Crystal; Space group; Theory; DOS near E_F (about ±0.4 eV) [states/eV per atom]
Y3Au2Al3; P-62m; r2SCAN-L; 0.614